{"compound": "a free-standing (001) film of 8 cation layers cut from polar orthorhombic (Pca21) Hf0.5Zr0.5O2", "system": "polar axis c, Hf and Zr in alternate planes, with 2 H2O taken up on each face and 1 × (H⁺ taken off on the positive face and H⁺ added on the negative face) per 26 Å² cell", "method": "HSE06 on r2SCAN+rVV10 geometries", "remark": "not checked against measurements; rough, as the bare film leaves this phase", "ΔE per cell for H2O uptake by the bare film (ΔE < 0 is favorable) [eV]": -4.530}
{"compound": "oxygen vacancy near the Al2SiO5/GaN(0001) interface", "system": "2.4 Å into the amorphous Al2SiO5 from interface 1, the Ga face, (0001), of GaN against Al2SiO5, total charge +1, reaction: among the atoms of Si-H-Si, a step that breaks O-Al, O-Si, O-Al and Si-H and forms O-H, Al-O and Si-Si", "method": "DFT-r2SCAN", "remark": "one path at one site in one model; a more direct path may be much lower; the products have a lower arrangement; only H's modes are counted; not checked against measurements", "zero-point vibrational energy (ZPVE) correction to the forward barrier height, with H [eV]": -0.085, "zero-point energy contribution to the forward reaction barrier for deuterium [eV]": -0.060, "ZPE correction to the reverse activation energy (H) [eV]": -0.104, "ZPE correction to the reverse activation energy (D) [eV]": -0.074, "zero-point energy contribution to ΔE of reaction, with hydrogen [eV]": 0.020, "zero-point energy correction to the reaction energy, with deuterium [eV]": 0.014}
{"compound": "dissociation of WOCl4* into WCl4* and O* on the Si-terminated (112) surface of tetragonal WSi2 precovered with 14.5 Si/nm²", "system": "1.24 nm² cell", "method": "rev-vdW-DF2", "remark": "the barrier may be too high, as the path starts above the reactants' lowest state; the saddle has no imaginary mode on a rigid slab; the search may have missed a lower arrangement of the layer; further bonds break past the saddle", "length of the breaking W-O bond in the transition state [Å]": 2.88, "net atomic Bader charges summed over the adsorbate in the transition state [e]": -2.54, "ZPE correction to Ea,fwd [eV]": -0.02}
{"compound": "monoclinic zirconia", "space_group": "P2_1/c, No. 14", "system": "nearest-neighbor Ti(Zr)–C(O) pair, charge -1, spin 1/2, on the O site with 4 Zr at a mean 2.21 Å, about C1 symmetry, nucleus: O with 3 Zr at 2.12 to 2.21 Å and 1 Ti at 2.32 Å, 2.57 Å from the atom with the most spin", "method": "DFT-HSE06", "remark": "this charge is never the stable one", "¹⁷O A-tensor eigenvalue of smallest magnitude [MHz]": -13.3, "oxygen-17 hyperfine interaction tensor eigenvalue with the middle absolute value [MHz]": -13.8, "largest-magnitude principal value of the ¹⁷O hyperfine tensor [MHz]": -42.1, "core-polarization contribution to the ¹⁷O isotropic hyperfine coupling constant [MHz]": 7.53}